A N dopant on an O site in monoclinic gallium oxide (charge 0, spin 1/2, on the O site with 3 Ga at a mean 1.87 Å, about Cs symmetry, nucleus: Ga with 5 O at 1.95 to 2.11 Å and 1 N at 1.96 Å, 1.96 Å from the atom with the most spin) was studied in hybrid DFT (HSE06) (remark: the isotropic part lacks core polarization), where its smallest-magnitude principal value of the ⁶⁹Ga hyperfine tensor equals -107 MHz, its intermediate-magnitude principal value of the ⁶⁹Ga hyperfine tensor equals -112 MHz and its largest-magnitude principal value of the ⁶⁹Ga hyperfine tensor equals -114 MHz.